Q: What does r2SCAN give for CsIOF4 (space group Pnma)?
A: The energy separation between the two highest valence bands is 0.00 eV.